DFT results

When the gas-phase dissociative electron attachment e⁻ + Co(acac)(CO) → Co(CO)⁻ + acac (acac: acetylacetonato) is calculated with PBE0-D3(BJ)//ωB97X-D3(BJ) (remark: not checked against measurements), the thermodynamic threshold energy at 0 K is 3.73 eV. We ran rev-vdW-DF2//r2SCAN+rVV10 on the removal of one surface atom as H2O(g) on HCl-adsorbed Cu2O(111) (surface density 14.5 HCl nm⁻², no preadsorbed species) (in-plane supercell area: 1.24 nm2) (remark: not checked against measurements; a rebuilt layer, which a real surface needn't reach; an upper bound) and found that its lowest removal energy found among the sites, with any ligands supplied by the surface is 0.80 eV. We ran DFT-HSE06 on a carbon–magnesium defect pair (C_O–Mg_Zr) in baddeleyite (ZrO2) (charge 0, spin 1, on the O site with 3 Zr at a mean 2.09 Å, about C1 symmetry, nucleus: O with 4 Zr at 2.11 to 2.32 Å, 2.61 Å from the atom with the most spin) and found that its isotropic ¹⁷O hyperfine constant A_iso is -13.3 MHz, its ¹⁷O anisotropic hfi parameter (A∥ − a)/2 is -3.05 MHz, its ¹⁷O quadrupolar coupling constant C_Q is -0.92 MHz, its asymmetry of the EFG tensor is 0.30, its net spin within the atom's Voronoi cell is 0.045 electrons and its local s-channel spin population (PAW-sphere projection) is 0.003 electrons. When an oxygen–oxygen defect pair (O_P–O_P) in zinc-blende InP (No. 216) (charge 0, C2v symmetry, atom: the other of the defect's two O, with 3 In as neighbours) is calculated with DFT-r2SCAN, the highest single-atom vibrational wavenumber with all other atoms frozen is 384 cm⁻¹, the single-atom vibrational frequency along the axis of intermediate stiffness with all other atoms frozen is 353 cm⁻¹ and the Einstein-oscillator wavenumber ν̃_E for one atom vibrating along its axis of smallest force constant in an otherwise rigid lattice is 184 cm⁻¹. When an extra H atom in amorphous W2C (mean over cells, no tunneling) is calculated with PBEsol + harmonic transition-state theory on rescaled r2SCAN geometries and vibrations (remark: not checked against measurements; for H in metallic glasses such barriers are mostly above the measured ones; a learned potential made the glass; may be off by several orders of magnitude), the log₁₀(D/m² s⁻¹) at 25 °C is -22.3, the log₁₀(D/m² s⁻¹) at 100 °C is -19.1 and the log₁₀(D/m² s⁻¹) at 400 °C is -13.4. When the band of the bend of CH bonded to two C (the 6th highest in wavenumber of 7 such; one mode per cell) at the reacting site after the step Si-H* + CoCp2 → Si-C5H5* + CoH(C5H5) on H-terminated Si(100)-(2×1) (one H per dimer atom) (slab model with a cell area of 1.2 nm²) is calculated with rev-vdW-DF2 (remark: not checked against measurements; the product may have lower forms), the IR intensity per cell with the field normal to the surface is 41 km/mol. When the reaction Ni(EtCp)2* → Ni(cyclo[C(CHCH3)CHCHCHCH])(EtCp)* + H* on Ni/Si-terminated NiSi(111) precovered with 2.6 Si per nm² (periodic surface cell of 1.54 square nanometres) is calculated with harmonic transition-state theory on rev-vdW-DF2 (remark: this method missed its lab check on clean surfaces' barriers; may be too fast, as any rise to the separated fragments isn't counted), the log10(k_1/s⁻¹), forward step, T = 200 °C is 3.9, the log10(k_1/s⁻¹), forward step, T = 300 °C is 5.6, the log10(k_1/s⁻¹), forward step, T = 400 °C is 6.9 and the base-10 logarithm of the reactive sticking coefficient at 300 °C is -0.1. When a chromium-for-tantalum substitution (Cr_Ta) in TaN (No. 189) (most favorable crystallographically distinct site, rich conditions limited only by the pure elements or spontaneous vacancies, no other intermetallics or compounds included) is calculated with optB86b-vdW on r2SCAN geometries (remark: not checked against measurements; may not be converged with the cell's size), the heat of solution of bulk chromium at the Ta-rich limit is 1.78 eV and the heat of solution of bulk chromium at the N-rich limit is -0.90 eV.